{"formula": "V2MoN3", "sg": "Immm", "xc": "PET-OMat-S (machine-learned potential)", "lowest optical-branch frequency at the BZ center (negative for an imaginary mode) [cm⁻¹]": -256.5}
{"formula": "ordered GaP0.5As0.5", "sg": "P-4m2", "case": "+1% (100) biaxial strain", "xc": "r2SCAN", "lowest optical-branch frequency at the BZ center (negative for an imaginary mode) [cm⁻¹]": 75.62, "mean high-frequency relative permittivity": 10.51, "isotropically averaged refractive index n(λ → ∞)": 3.242}
{"formula": "Au6BSi2", "sg": "P-62m", "xc": "PET-OMat-S (machine-learned potential)", "lowest optical-branch frequency at the BZ center (negative for an imaginary mode) [cm⁻¹]": -35.96}
{"formula": "OsRuAl4", "sg": "C2/m", "case": "+3.6% shear strain between [010] and [100]", "xc": "PET-MAD-S 1.6 (machine-learned potential)", "lowest optical-branch frequency at the BZ center (negative for an imaginary mode) [cm⁻¹]": 127.3}
{"formula": "MoRu2Al", "sg": "Fm-3m", "xc": "PBE", "lowest optical-branch frequency at the BZ center (negative for an imaginary mode) [cm⁻¹]": 139.9}
{"formula": "Co3Ag3In2Bi2", "sg": "Pmm2", "xc": "PET-OMat-S (machine-learned potential)", "lowest optical-branch frequency at the BZ center (negative for an imaginary mode) [cm⁻¹]": -30.15}
{"formula": "Al4PAs2Sb", "sg": "Pm", "xc": "PBE", "lowest optical-branch frequency at the BZ center (negative for an imaginary mode) [cm⁻¹]": 57.09}
{"formula": "BaS", "sg": "P63/mmc", "case": "+2.4% uniaxial strain along [1-100]", "xc": "PBE+D3", "lowest optical-branch frequency at the BZ center (negative for an imaginary mode) [cm⁻¹]": 46.62}
{"formula": "ZnO", "sg": "P4_2/mnm", "xc": "PBEsol", "lowest optical-branch frequency at the BZ center (negative for an imaginary mode) [cm⁻¹]": 37.80}
{"formula": "In3GaAl2N6", "sg": "Cm", "xc": "MACE-MPA-0 (machine-learned potential)", "lowest optical-branch frequency at the BZ center (negative for an imaginary mode) [cm⁻¹]": 81.12}
{"formula": "YScGa2N4", "sg": "I-4", "xc": "PET-OMat-S+D3(BJ) (machine-learned potential)", "lowest optical-branch frequency at the BZ center (negative for an imaginary mode) [cm⁻¹]": 175.5}
{"formula": "MnZnC2O6", "sg": "R-3", "xc": "MACE-MPA-0 (machine-learned potential)", "lowest optical-branch frequency at the BZ center (negative for an imaginary mode) [cm⁻¹]": 141.9}
{"formula": "rock-salt ScBi", "sg": "Fm-3m", "case": "+1% uniaxial strain along [111]", "xc": "PET-MAD-S 1.6 (machine-learned potential)", "lowest optical-branch frequency at the BZ center (negative for an imaginary mode) [cm⁻¹]": 178.3}
{"formula": "NiAs-type NiTe", "sg": "P63/mmc", "xc": "MACE-MPA-0 (machine-learned potential)", "lowest optical-branch frequency at the BZ center (negative for an imaginary mode) [cm⁻¹]": 82.53}
{"formula": "Zn3SeTe2", "sg": "P6_3mc", "xc": "SevenNet-l3i5 (machine-learned potential)", "lowest optical-branch frequency at the BZ center (negative for an imaginary mode) [cm⁻¹]": 25.36}
{"formula": "cubic SrTiO3", "sg": "Pm-3m", "xc": "MACE-MPA-0+D3(BJ) (machine-learned potential)", "lowest optical-branch frequency at the BZ center (negative for an imaginary mode) [cm⁻¹]": -72.77}
{"formula": "Li6O2ClBr", "sg": "P4/mmm", "case": "+1% (001) biaxial strain", "xc": "PBEsol", "lowest optical-branch frequency at the BZ center (negative for an imaginary mode) [cm⁻¹]": 108.4}
{"formula": "HfS2", "case": "sheet", "xc": "PET-MAD-S 1.6 (machine-learned potential)", "lowest optical-branch frequency at the BZ center (negative for an imaginary mode) [cm⁻¹]": 162.6}
{"formula": "InGa2Al3As6", "sg": "Pm", "xc": "PBEsol", "lowest optical-branch frequency at the BZ center (negative for an imaginary mode) [cm⁻¹]": 44.72}
{"formula": "LuTaO4", "sg": "P-4m2", "xc": "PBEsol", "lowest optical-branch frequency at the BZ center (negative for an imaginary mode) [cm⁻¹]": -154.5}
{"formula": "TaNbC", "sg": "P3m1", "xc": "PET-OMat-S (machine-learned potential)", "lowest optical-branch frequency at the BZ center (negative for an imaginary mode) [cm⁻¹]": 140.0}
{"formula": "In3ScAl2N6", "sg": "P31m", "xc": "r2SCAN", "lowest optical-branch frequency at the BZ center (negative for an imaginary mode) [cm⁻¹]": 137.0, "mean high-frequency relative permittivity": 5.815, "isotropically averaged refractive index n(λ → ∞)": 2.411}
{"formula": "WOSe", "sg": "P-6m2", "xc": "rev-vdW-DF2", "lowest optical-branch frequency at the BZ center (negative for an imaginary mode) [cm⁻¹]": 16.56}
{"formula": "CuH", "sg": "P63mc", "xc": "PBE", "lowest optical-branch frequency at the BZ center (negative for an imaginary mode) [cm⁻¹]": 103.0}
{"formula": "marcasite-type RuP2", "sg": "Pnnm", "case": "+3% biaxial strain in the (100) plane", "xc": "PBEsol", "lowest optical-branch frequency at the BZ center (negative for an imaginary mode) [cm⁻¹]": 189.6}
{"formula": "GeC3O8", "sg": "C2", "xc": "MACE-MPA-0 (machine-learned potential)", "lowest optical-branch frequency at the BZ center (negative for an imaginary mode) [cm⁻¹]": 104.4}
{"formula": "In2GaNAs2", "sg": "P3m1", "xc": "PET-OMat-S (machine-learned potential)", "lowest optical-branch frequency at the BZ center (negative for an imaginary mode) [cm⁻¹]": 18.09}
{"formula": "alpha-Sc", "xc": "PBE", "lowest optical-branch frequency at the BZ center (negative for an imaginary mode) [cm⁻¹]": 132.9}
{"formula": "MgZnAl4S8", "sg": "F-43m", "xc": "PBEsol", "lowest optical-branch frequency at the BZ center (negative for an imaginary mode) [cm⁻¹]": 123.3, "mean high-frequency relative permittivity": 6.108, "isotropically averaged refractive index n(λ → ∞)": 2.471, "birefringence (n_e − n_o)": 0.000}
{"formula": "Ta2NiS5", "sg": "Cmcm", "case": "+1% (010) biaxial strain", "xc": "PET-OMAD-S+D3(BJ) (machine-learned potential)", "lowest optical-branch frequency at the BZ center (negative for an imaginary mode) [cm⁻¹]": 43.40}
{"formula": "ordered Ta0.5Nb0.5C", "sg": "P-6m2", "case": "cell parameters taken from TaNbN2", "xc": "PBEsol", "lowest optical-branch frequency at the BZ center (negative for an imaginary mode) [cm⁻¹]": 152.6}
{"formula": "Zn4SSeTe2", "sg": "P3m1", "xc": "PET-OMAD-S (machine-learned potential)", "lowest optical-branch frequency at the BZ center (negative for an imaginary mode) [cm⁻¹]": 22.36}